We ran r2SCAN on MnAg2GeSe4 (I-42m, No. 121) and found that its cell volume per atom is 25.5 Å^3/atom.